When Br3 F1 Np1 (Ima2) is calculated with r2SCAN+rVV10 shifted to the HSE06 gap, the refractive index at 589 nm (along a) is 2.25, the refractive index at 589 nm (along b) is 2.09 and the refractive index at 589 nm (along c) is 2.13. We ran DFT (r2SCAN) on Ge1 O28 S8 Sr2 (P2₁/c) and found that its shear modulus is 15.5 GPa, its Young's modulus is 38.2 GPa, its Poisson ratio is 0.23, its density is 2.82 g/cm³, its hydrostatic bulk modulus is 23.4 GPa and its universal anisotropy index is 0.16. When Ag1 Ca2 Cu1 F8 (P1̄) is calculated with DFT (r2SCAN), the theoretical least direct gap is 1.50 eV. When Ti2GeO6 (Ibam) is calculated with DFT (r2SCAN), the energy of formation is -2.71 eV/atom. When Pd1 Ru1 Sc1 Zr1 (F4̄3m) is calculated with DFT (r2SCAN), the states at the Fermi level per eV per atom of its element (Sc 3d) is 0.53, the states at the Fermi level per eV per atom of its element (Zr 4d) is 0.91, the states at the Fermi level per eV per atom of its element (Ru 4d) is 0.45 and the states at the Fermi level per eV per atom of its element (Pd 4d) is 0.35. We ran DFT (r2SCAN) on the 119Sn Mössbauer parameters of La1 Mg2 Sn1 (P4/mmm) and found that its isomer shift against CaSnO3 or SnO2 (Sn) is 1.98 mm/s, its quadrupole splitting (Sn) is -1.60 mm/s, its field gradient Vzz (Sn) is 19.3 ×10²¹ V/m² and its field gradient's asymmetry (Sn) is 0.00. We ran DFT (r2SCAN) on Cu1 Li1 O8 Y4 (Cmmm) and found that its volume is 12.2 Å³/atom. We ran r2SCAN+rVV10 on Bi1 Cs2 H1 Hg1 (P2₁/m) and found that its electrons per atom (filled shells, Bi 6p) is 4.4, its band centre from the valence band top (filled shells, Bi 6p) is -0.86 eV, its electrons per atom (filled shells, H 1s) is 1.5 and its band centre from the valence band top (filled shells, H 1s) is -3.55 eV. When Pt2 Sc3 (R3̄) is calculated with DFT (r2SCAN), the states at Fermi level with spin-orbit coupling is 0.90 per eV per atom and the cohesive energy with spin-orbit coupling is 5.58 eV/atom. When Ni2MnIn (I4/mmm) is calculated with DFT (r2SCAN), the permittivity at 633 nm (ε1) is -1.9 and the permittivity at 633 nm (ε2) is 14. We ran DFT (r2SCAN) on Ga1 Mn3 Ru4 (Pmmm) and found that its mean Bader basin volume (Mn) is 10.0 Å³, its mean Bader basin volume (Ru) is 16.5 Å³ and its mean Bader basin volume (Ga) is 11.3 Å³. When Ba2 Bi4 Pd1 Pt1 (Amm2) is calculated with r2SCAN+rVV10, the permittivity at 633 nm (ε1) is -0.97 and the permittivity at 633 nm (ε2) is 13. When CsSm2AgS4 (Cmcm) is calculated with r2SCAN+rVV10, the band centre from the valence band top (filled shells, S 3p) is -2.21 eV. We ran DFT (r2SCAN) on Cr2 Mg1 Pd8 (C2/m) and found that its resistivity times mean free path along worst axis is 26.7 ×10⁻¹⁶ Ω m². We ran hybrid DFT (HSE06) on Ag4 Se1 Te1 (Amm2) and found that its theoretical band gap is 0.00 eV. We ran r2SCAN+rVV10 on As2 Cs1 Te4 (P1) and found that its theoretical band gap is 0.78 eV. We ran r2SCAN+rVV10 on C18H15ClN2O2S (P-1) and found that its nearest neighbours (C–H) is 1.08 Å, its nearest neighbours (C–N) is 1.33 Å, its nearest neighbours (C–C) is 1.38 Å, its nearest neighbours (O–S) is 1.45 Å and its nearest neighbours (C–Cl) is 1.74 Å. When Zr2VNi (P4/mmm) is calculated with DFT (r2SCAN), the width of hyperbolic range is 0.00 eV and the mean interband ε2 from 800 to 2500 nm is 40. We ran DFT (r2SCAN) on Ga3 La1 Rh1 (Cmcm) and found that its permittivity at 633 nm (ε1) is -0.46 and its permittivity at 633 nm (ε2) is 19. We ran DFT (r2SCAN) on Al4 Ba1 Ru1 (Pmma) and found that its wavelength (dip in reflectance) is 720 nm and its reflectance (dip in reflectance) is 42 %. When calcium monophosphide (P6̄2m) is calculated with DFT (r2SCAN), the elastic constant (C11) is 106 GPa, the elastic constant (C12) is 38.0 GPa, the elastic constant (C13) is 26.9 GPa, the elastic constant (C33) is 114 GPa and the elastic constant (C44) is 35.6 GPa. We ran r2SCAN+rVV10 on CH₃O₃PPb (R3̄) and found that its elastic constant (C11) is 19.6 GPa, its elastic constant (C12) is 5.4 GPa, its elastic constant (C13) is 5.3 GPa, its elastic constant (C33) is 93.9 GPa, its elastic constant (C44) is 9.2 GPa and its elastic constant (C14) is 0.3 GPa. When Ga3 Hf4 Nb1 (I4/mcm) is calculated with DFT (r2SCAN), the electrons per atom (filled shells, Ga 4p) is 2.5 and the band centre from the Fermi level (filled shells, Ga 4p) is -2.47 eV. We ran DFT (r2SCAN) on Mg4 S6 Si1 (Cc) and found that its elastic constant (C46) is 0.8 GPa.